Calculated properties

Calculations on an O atom (bonded to 1 Ga and 2 Zn; 3.12 Å from the defect) at an O vacancy with one H 2.9 Å away (charge -1; as H on metal; the missing O was bonded to 1 Ga and 3 Zn; the metals nearest to the vacant site are Zn at 1.7 Å, Ga at 1.7 Å, Zn at 1.7 Å, Zn at 2.6 Å and Zn at 2.9 Å) in amorphous oxide with a metal composition of In:Ga:Zn = 1:3:6 with HSE06 on r2SCAN geometries (remark: such values missed their lab check; a learned potential made the glass; metals trap two of the electrons, and in HSE06 such forms are almost never as stable as charge +1) yield a quadrupole coupling C_Q of ¹⁷O of 4.77 MHz.
Calculations on an O atom (bonded to 3 In and 1 Ga; to 2 In and 1 Ga without the defect; 3.40 Å from the defect) at an O vacancy (charge +2; the missing O was bonded to 1 In and 2 Ga; nearest metals In at 2.0 Å, Ga at 2.3 Å, Ga at 2.5 Å, Ga at 3.5 Å and Ga at 3.7 Å) in amorphous oxide with a metal composition of In:Ga:Zn = 2:3:1 with LAK on r2SCAN geometries (remark: such values missed their lab check; a learned potential made the glass; includes a lasting rearrangement of the glass) yield a quadrupole coupling C_Q of ¹⁷O of -2.64 MHz.
Calculations on an O atom (bonded to 3 In; 3.19 Å from the defect) at an O vacancy with one H 4.0 Å away (charge -1; as H on metal; the missing O was bonded to 2 In and 1 Ga; the metals nearest to the vacant site are Zn at 1.7 Å, In at 2.0 Å, In at 2.5 Å, Zn at 3.0 Å and Ga at 3.5 Å) in InGaZnO₄ quenched into the amorphous state at 270 K ps⁻¹ with LAK on r2SCAN geometries (remark: such values missed their lab check; a learned potential made the glass; it may ionize in a larger cell; metals trap two of the electrons, and in HSE06 such forms are almost never as stable as charge +1) yield a quadrupole coupling C_Q of ¹⁷O of 3.35 MHz.
Calculations on an O atom (bonded to 3 In and 1 Zn; 3.65 Å from the defect) (the higher in coupling of 2 such) at interstitial H (charge -1; as a hydroxyl; nearest metals Zn at 2.5 Å, In at 2.5 Å, Zn at 2.5 Å, In at 2.9 Å and Zn at 3.1 Å) in amorphous In-Zn oxide (In:Zn = 2:1) with LAK on r2SCAN geometries (remark: such values missed their lab check; a learned potential made the glass; it may ionize in a larger cell; metals trap two of the electrons, and in HSE06 such forms are almost never as stable as charge +1) yield a quadrupole coupling C_Q of ¹⁷O of 1.92 MHz.
With LAK on r2SCAN geometries, we obtain for an O atom (bonded to 2 Ga and 1 Zn; 1.96 Å from the defect) at interstitial H (charge -1; as a hydroxyl; nearest metals Zn at 2.6 Å, Zn at 2.7 Å, Ga at 2.7 Å, In at 2.8 Å and Ga at 2.9 Å) in amorphous oxide with a metal composition of In:Ga:Zn = 1:3:2 (remark: such values missed their lab check; a learned potential made the glass; metals trap two of the electrons, and in HSE06 such forms are almost never as stable as charge +1) a quadrupole coupling C_Q of ¹⁷O of 4.90 MHz.
With r2SCAN, we obtain for an O atom (bonded to 2 In and 2 Ga; to 2 In and 1 Ga without the defect; 2.86 Å from the defect) at interstitial H (charge -1; as H on metal; nearest metals Zn at 1.6 Å, In at 1.9 Å, In at 3.0 Å, In at 3.4 Å and In at 3.5 Å) in amorphous In-Ga-Zn oxide (In:Ga:Zn = 3:1:1) (remark: such values missed their lab check; a learned potential made the glass; usually not the lowest form at this charge) a quadrupole coupling C_Q of ¹⁷O of 3.13 MHz and a field-gradient asymmetry η of 0.57.
Calculations on an O atom (bonded to 1 In and 2 Ga; 2.43 Å from the defect) at an O vacancy holding two H (charge +2; as one H on metal and a hydroxyl; the missing O was bonded to 3 Ga; nearest metals Ga at 1.8 Å, Ga at 2.3 Å, Ga at 2.7 Å, Ga at 3.0 Å and Ga at 3.0 Å) in non-crystalline In-Ga oxide of metal composition In:Ga = 1:2 with r2SCAN (remark: such values missed their lab check; a learned potential made the glass) yield a quadrupole coupling C_Q of ¹⁷O of 5.91 MHz and a field-gradient asymmetry η of 0.55.
With LAK on r2SCAN geometries, we obtain for an O atom (neighbours Zn at 2.02 Å (which has 4 O), In at 2.08 Å (5 O), In at 2.09 Å (6 O); 2.38 Å from the defect) at interstitial H (charge -1; as H on metal; nearest metals In at 1.8 Å, Zn at 2.0 Å, In at 2.6 Å, Ga at 3.0 Å and Ga at 3.2 Å) in amorphous In-Ga-Zn oxide (In:Ga:Zn = 4:1:1) (remark: such values missed their lab check; a learned potential made the glass; usually not the lowest form at this charge) a quadrupole coupling C_Q of ¹⁷O of 4.75 MHz and a field-gradient asymmetry η of 0.22.
Calculations on an O atom (bonded to 2 In and 2 Ga at 1.90 to 2.20 Å) in non-crystalline In-Ga oxide of metal composition In:Ga = 1:1 (no defects, quench #6) with HSE06 on r2SCAN geometries (remark: such values missed their lab check; a learned potential made the glass; the sign means little, as η is near 1) yield a quadrupole coupling C_Q of ¹⁷O of 1.55 MHz.
Calculations on an O atom (bonded to 4 In at 2.15 to 2.22 Å) in amorphous In-Zn oxide (In:Zn = 5:1) (defect-free, quenched sample 7) with HSE06 on r2SCAN geometries (remark: such values missed their lab check; a learned potential made the glass; the sign means little, as η is near 1) yield a quadrupole coupling C_Q of ¹⁷O of 1.38 MHz.
With LAK on r2SCAN geometries, we obtain for an O atom (bonded to 1 In, 2 Ga and 1 Zn; 3.16 Å from the defect) at an O vacancy (charge 0; the missing O was bonded to 3 In and 1 Ga; nearest metals Ga at 1.6 Å, In at 1.8 Å, In at 2.6 Å, In at 2.7 Å and Ga at 3.2 Å) in amorphous oxide with a metal composition of In:Ga:Zn = 1:4:1 (remark: such values missed their lab check; a learned potential made the glass) a quadrupole coupling C_Q of ¹⁷O of 3.36 MHz.
With LAK on r2SCAN geometries, we obtain for an O atom (of a hydroxyl; neighbours Zn at 2.07 Å (which has 4 O), In at 2.22 Å (6 O), In at 2.35 Å (6 O); H at 1.016 Å; 1.02 Å from the defect) at interstitial H (charge -1; as a hydroxyl; nearest metals Zn at 2.2 Å, Zn at 2.4 Å, In at 2.5 Å, Zn at 2.7 Å and In at 2.7 Å) in amorphous oxide with a metal composition of In:Ga:Zn = 5:1:6 (remark: such values missed their lab check; a learned potential made the glass; it may ionize in a larger cell; metals trap two of the electrons, and in HSE06 such forms are almost never as stable as charge +1) a quadrupole coupling C_Q of ¹⁷O of 3.60 MHz and a field-gradient asymmetry η of 0.84.
Calculations on an O atom (bonded to 3 Ga; 2.88 Å from the defect) at an O vacancy holding one H (charge -1; as H on metal; the missing O was bonded to 3 Ga; nearest metals Ga at 1.9 Å, Ga at 2.0 Å, Ga at 2.2 Å, Ga at 3.0 Å and Ga at 3.2 Å) in Ga₂O₃ with an amorphous structure with r2SCAN (remark: such values missed their lab check; a learned potential made the glass; metals trap two of the electrons) yield a quadrupole coupling C_Q of ¹⁷O of 5.33 MHz and a field-gradient asymmetry η of 0.40.
Calculations on an O atom (bonded to 4 Zn at 1.96 to 2.05 Å) (the lower in coupling of 2 such) in non-crystalline Ga-Zn oxide of metal composition Ga:Zn = 1:5 (no defects, quench #6) with HSE06 on r2SCAN geometries (remark: such values missed their lab check; a learned potential made the glass; the sign means little, as η is near 1) yield a quadrupole coupling C_Q of ¹⁷O of -2.13 MHz.
With HSE06 on r2SCAN geometries, we obtain for an O atom (bonded to 3 In and 1 Ga; 3.28 Å from the defect) at an O vacancy with one H 2.6 Å away (charge -1; as H on metal; the missing O was bonded to 2 In and 1 Ga; the metals nearest to the vacant site are In at 1.4 Å, In at 1.9 Å, Ga at 2.2 Å, In at 3.4 Å and In at 3.4 Å) in amorphous In-Ga oxide (In:Ga = 2:1) (remark: such values missed their lab check; a learned potential made the glass; metals trap two of the electrons, and in HSE06 such forms are almost never as stable as charge +1) a quadrupole coupling C_Q of ¹⁷O of 2.63 MHz.
Calculations on an O atom (bonded to 1 In and 3 Zn; 3.88 Å from the defect) at an O vacancy with one H 3.6 Å away (charge -1; as H on metal; the missing O was bonded to 1 In and 3 Zn; the metals nearest to the vacant site are In at 2.0 Å, Zn at 2.1 Å, In at 2.4 Å, In at 2.6 Å and Zn at 3.1 Å) in non-crystalline In-Zn oxide of metal composition In:Zn = 1:1 with r2SCAN (remark: such values missed their lab check; a learned potential made the glass; it may ionize in a larger cell; metals trap two of the electrons, and in HSE06 such forms are almost never as stable as charge +1) yield a quadrupole coupling C_Q of ¹⁷O of 1.68 MHz and a field-gradient asymmetry η of 0.33.
Calculations on an O atom (bonded to 2 Ga at 1.79 to 1.80 Å) in amorphous oxide with a metal composition of In:Ga:Zn = 1:1:2 (no defects, quench #7) with r2SCAN (remark: such values missed their lab check; a learned potential made the glass; the sign means little, as η is near 1) yield a quadrupole coupling C_Q of ¹⁷O of 4.47 MHz and a field-gradient asymmetry η of 0.93.
With r2SCAN, we obtain for an O atom (bonded to 2 Ga and 1 Zn; 2.72 Å from the defect) at interstitial H (charge +1; as a hydroxyl; nearest metals Ga at 2.5 Å, Ga at 2.6 Å, Ga at 2.7 Å, Zn at 2.9 Å and Ga at 2.9 Å) in non-crystalline Ga-Zn oxide of metal composition Ga:Zn = 2:1 (remark: such values missed their lab check; a learned potential made the glass; includes a lasting rearrangement of the glass) a quadrupole coupling C_Q of ¹⁷O of 5.54 MHz and a field-gradient asymmetry η of 0.39.
With HSE06 on r2SCAN geometries, we obtain for an O atom (bonded to 1 Ga and 3 Zn; 2.64 Å from the defect) at an O vacancy holding one H (charge +1; as H on metal; the missing O was bonded to 2 In and 2 Zn; nearest metals Zn at 1.9 Å, Zn at 2.0 Å, In at 2.2 Å, In at 2.4 Å and Ga at 3.3 Å) in amorphous In-Ga-Zn oxide (In:Ga:Zn = 5:1:3) (remark: such values missed their lab check; a learned potential made the glass) a quadrupole coupling C_Q of ¹⁷O of 3.32 MHz.
With HSE06 on r2SCAN geometries, we obtain for an O atom (bonded to 2 In and 2 Zn; 3.28 Å from the defect) at an O vacancy holding one H (charge -1; as H on metal; the missing O was bonded to 2 In and 2 Zn; nearest metals In at 1.9 Å, Zn at 2.1 Å, Zn at 2.1 Å, In at 2.2 Å and Zn at 3.5 Å) in non-crystalline In-Zn oxide of metal composition In:Zn = 1:2 (remark: such values missed their lab check; a learned potential made the glass; it may ionize in a larger cell; metals trap two of the electrons, and in HSE06 such forms are almost never as stable as charge +1; the sign means little, as η is near 1) a quadrupole coupling C_Q of ¹⁷O of 2.42 MHz.
With HSE06 on r2SCAN geometries, we obtain for an O atom (bonded to 3 Ga; 3.33 Å from the defect) at an O vacancy holding one H (charge +1; as H on metal; the missing O was bonded to 1 Ga and 3 Zn; nearest metals Zn at 1.8 Å, Zn at 1.9 Å, Zn at 2.8 Å, Ga at 3.0 Å and Zn at 3.2 Å) in amorphous Ga-Zn oxide (Ga:Zn = 1:2) (remark: such values missed their lab check; a learned potential made the glass; includes a lasting rearrangement of the glass) a quadrupole coupling C_Q of ¹⁷O of 6.25 MHz.
Calculations on an O atom (bonded to 2 Ga and 1 Zn; 2.97 Å from the defect) at interstitial H (charge -1; as a hydroxyl; nearest metals Ga at 2.4 Å, Ga at 2.5 Å, Ga at 2.6 Å, Ga at 2.6 Å and Ga at 2.9 Å) in non-crystalline Ga-Zn oxide of metal composition Ga:Zn = 5:1 with HSE06 on r2SCAN geometries (remark: such values missed their lab check; a learned potential made the glass; metals trap two of the electrons; includes a lasting rearrangement of the glass) yield a quadrupole coupling C_Q of ¹⁷O of 5.73 MHz.
With HSE06 on r2SCAN geometries, we obtain for an O atom (bonded to 2 In and 2 Zn; 3.24 Å from the defect) at an O vacancy holding one H (charge -1; as H on metal; the missing O was bonded to 3 In and 1 Zn; nearest metals Zn at 1.8 Å, In at 1.9 Å, Zn at 2.0 Å, In at 2.8 Å and In at 3.7 Å) in amorphous In-Zn oxide (In:Zn = 1:3) (remark: such values missed their lab check; a learned potential made the glass; it may ionize in a larger cell; metals trap two of the electrons, and in HSE06 such forms are almost never as stable as charge +1; includes a lasting rearrangement of the glass) a quadrupole coupling C_Q of ¹⁷O of 2.17 MHz.
Calculations on an O atom (bonded to 2 Ga and 1 Zn; 3.27 Å from the defect) at an O vacancy (charge 0; the missing O was bonded to 1 Ga and 2 Zn; nearest metals Ga at 1.4 Å, Zn at 1.5 Å, Zn at 1.8 Å, Ga at 3.3 Å and Ga at 3.4 Å) in amorphous Ga-Zn oxide (Ga:Zn = 1:1) with HSE06 on r2SCAN geometries (remark: such values missed their lab check; a learned potential made the glass) yield a quadrupole coupling C_Q of ¹⁷O of 5.06 MHz.